Simulation summary

Crystal  Symmetry  System  Theory  Result
In3TeSeS2  P-1  P-1 ordering, 60% unlike pairs  DFT-PBEsol  mean density of states in a window of roughly ±0.4 eV centred on E_F 0.212 states/eV per atom; relative energy vs. the P-1 ordering with 80% heteroatomic pairs 0.744 meV/atom
ZnAgTe2  Aem2  -  BEEF-vdW  mean density of states in a window of roughly ±0.4 eV centred on E_F 0.579 states/eV per atom
Ti3TaAl2N2  P-3m1  -1% uniaxial strain along [11-20]  DFT-PBEsol  mean density of states in a window of roughly ±0.4 eV centred on E_F 0.386 states/eV per atom; E(ε) − E(0) 1.193 meV/atom; uniaxial stress σ (positive in tension) -3.015 GPa
ordered Mg0.25Cd0.625Zn0.125O  P4mm  -  TM  mean density of states in a window of roughly ±0.4 eV centred on E_F 0.186 states/eV per atom
HfCdMg3O6  R3m  -  MS-B86bl  mean density of states in a window of roughly ±0.4 eV centred on E_F 0.283 states/eV per atom
CuNi2NbTi  Ama2  -  hybrid DFT (HSE06)  mean density of states in a window of roughly ±0.4 eV centred on E_F 0.544 states/eV per atom
ZnCu6O8  Fm-3m  -0.5% uniaxial strain parallel to [111]  DFT-PBEsol  mean density of states in a window of roughly ±0.4 eV centred on E_F 0.473 states/eV per atom; E(ε) − E(0) 0.090 meV/atom; uniaxial stress σ (positive in tension) -0.439 GPa
Pd5P  C2/m  on the lattice of Pd5As  DFT (r2SCAN)  mean density of states in a window of roughly ±0.4 eV centred on E_F 0.573 states/eV per atom
Ir4SiGe  Pmn21  +5.4% shear strain between [100] and [001]  hybrid DFT (HSE06)  mean density of states in a window of roughly ±0.4 eV centred on E_F 0.343 states/eV per atom; E(ε) − E(0) 15.17 meV/atom; stress in shear 6.491 GPa
Co10NiPtAl4  Imm2  -  DFT-PBEsol  mean density of states in a window of roughly ±0.4 eV centred on E_F 1.215 states/eV per atom; spin polarisation near the Fermi level -62.65 %; maximum site-projected spin moment 1.329 Bohr magnetons
Sc4SiSe2S  Fmmm  -  HISS+SOC  mean density of states in a window of roughly ±0.4 eV centred on E_F 0.297 states/eV per atom
Y6Ru4ZnCd  P4/mmm  -0.75% uniaxial strain along [001]  DFT-PBEsol  mean density of states in a window of roughly ±0.4 eV centred on E_F 0.624 states/eV per atom; uniaxial stress σ (positive in tension) -0.526 GPa
NiPtSi4  P21212  -  hybrid DFT (HSE06)  mean density of states in a window of roughly ±0.4 eV centred on E_F 0.254 states/eV per atom; modulus of rigidity (Hill average) 70.29 GPa; isotropic Young's modulus in the Voigt–Reuss–Hill (VRH) scheme 183.8 GPa; VRH Poisson's ratio 0.307; isotropic aggregate V_P 6.044 km s⁻¹; transverse wave speed c_T in a polycrystalline solid 3.188 km s⁻¹
Bi2SnHg  Fm-3m  -  r2SCAN+SOC  mean density of states in a window of roughly ±0.4 eV centred on E_F 0.570 states/eV per atom
RuMnCaGe2  I-4m2  spin-parallel state  DFT (r2SCAN)  mean density of states in a window of roughly ±0.4 eV centred on E_F 0.430 states/eV per atom; spin polarisation near the Fermi level -13.76 %; maximum site-projected spin moment 3.218 Bohr magnetons
CdCoFe14  Cmmm  ε_biax = +2.4% in the (001) plane, all other strains zero  DFT-PBEsol  mean density of states in a window of roughly ±0.4 eV centred on E_F 0.926 states/eV per atom; spin polarisation near the Fermi level -3.95 %; maximum site-projected spin moment 2.471 Bohr magnetons; half-trace of the in-plane stress tensor (compression negative) 8.506 GPa